First-principles data

GGA-PBEsol gives MgCo4Sn6 (001) (space group I-42m) (film thickness 9.3 Å) a surface energy γ of 1.3 J m⁻².
GGA-PBEsol predicts that TiNb2Si6 (001) (space group C222) (film thickness 19.7 Å) has a surface energy γ of 2.5 J m⁻².